Crystal	Symmetry	System	Functional	Remark	Result
Y2TeS	R-3m	-	optB88-vdW	-	average volume per atom 25.0 Å³/atom
ScGeS	P4/nmm	-	optB88-vdW	-	average volume per atom 18.5 Å³/atom
GaSiO3	P-31m	-	SevenNet-0 (machine-learned potential)	without LO-TO splitting	top zone-centre optical mode 789 1/cm
ordered Cs1.5Rb0.5AgP	Pm	-	DFT (PBEsol)	-	lowest optical phonon frequency at Γ (imaginary shown as negative) 41.32 1/cm
SrLaYF8	C2	-	PET-MAD-S 1.6+D3(BJ) (machine-learned potential)	-	highest Γ-point phonon frequency of the simulation cell 441.5 1/cm
CoNi3	R-3m	+2.4% equibiaxial strain in (0001), other strain components zero	PBEsol+DMFT	-	largest paramagnetic-state d-shell local moment at long times 1.153 μ_B; largest instantaneous d-electron local moment 1.732 μ_B; ratio of the quasiparticle effective mass to the band mass 2.612
MgScPtAu	F-43m	-	DFT (r2SCAN)	-	mean density of states in a window of roughly ±0.2 eV centred on E_F 0.465 states/eV per atom; mean Fermi velocity ⟨v_F⟩ 8.579 10⁵ m/s; directionally averaged bare plasma frequency 7.087 eV; ρ × λ (directional average) 8.592 10⁻¹⁶ Ω m²
Ni3Zn3Si	R-3m	fixed Ni3Zn3Ga cell	vdW-DF-C09	-	largest on-site spin moment 0.000 μ_B
TaMo4	P-1	-	r2SCAN+SOC	-	calculated bandgap energy 0.00 eV
MgHfIrIn	F-43m	-	DFT (r2SCAN)	-	formation energy per atom -0.53 eV atom⁻¹
CdRuF6	R-3	-	DFT (r2SCAN)	-	density ρ 4.886 g/cc
CuAgB2S4	I-4	-	hybrid DFT (HSE06)	-	calculated bandgap energy 2.90 eV
KGaSe2	I4/mcm	-	MS-PBEl	doubtful: it includes the strain energy of another functional's geometry	formation energy per atom -0.94 eV atom⁻¹
ordered LaIn0.5Al0.5	Fm-3m	-	N12-SX	-	calculated bandgap energy 0.00 eV
PbHg5Se2Te4	Cm	at 2 GPa	DFT (r2SCAN)	-	calculated minimum direct energy gap 0.248 eV
ordered Sc0.25Ga0.25Al0.5N	R3m	-	DD-r2SCANH	-	calculated minimum direct energy gap 4.393 eV